First-principles data

With PBEsol, Reuss's bound at 300 K, we obtain for cubic Sc3SnB (Pm-3m, cubic) a bulk modulus in the Reuss approximation at 300 K calculated with the PBEsol functional of 85.8 GPa.
With hybrid DFT (HSE06), we obtain for Ruddlesden-Popper Sr2SnO4 (I4/mmm) a cell volume per atom of 14.8 A^3/atom.
With r²SCAN+rVV10, we obtain for rhombohedral TlLaO2 (R-3m, rhombohedral) a heat of formation of -2.48 eV/atom.
With DFT (r2SCAN), we obtain for arsenolite (As4O6) (Fd-3m) a theoretical energy gap of 4.56 eV. In experiments on it, the band gap is 4.0 eV (senarmontite type).
Calculations on NaTlSe (Pnma) with DFT (r2SCAN) yield a heat of formation of -0.83 eV/atom.
Calculations on hexagonal RhSeBr (P63mc, hexagonal) with optB86b-vdW yield a cell volume per atom of 22.4 A^3/atom.
Calculations on cubic Nb6PbSb (Pm-3, cubic) with anisotropic Eliashberg theory in PBEsol yield an anisotropic Eliashberg Tc of 11.5 K.
With a fit to the RPA's screening (on r²SCAN's bands), we obtain for K2MgH4 (I4/mmm) a screening parameter of 1.20 Å⁻¹.
Calculations on hexagonal NaPd2Zn3 (P6/mmm, hexagonal) with DFT (r2SCAN) yield a net magnetic moment μ of 0.00 Bohr magnetons per atom.
With DFT (r2SCAN), we obtain for CsAlMo2O8 (P-3m1) a net magnetic moment μ of 0.00 Bohr magnetons per atom.
Calculations on orthorhombic NaCaTaS4 (Pnma, orthorhombic) with r²SCAN+rVV10 with independent particles and HSE06's gap, at long wavelengths yield a zero-frequency birefringence at the independent-particle level of 0.078 and a static refractive index in the independent-particle approximation of 2.17.
Calculations on orthorhombic zirconium nitride bromide (ZrNBr) (Pmmn, orthorhombic) with DFT (r2SCAN) yield a net magnetic moment μ of 0.00 Bohr magnetons per atom.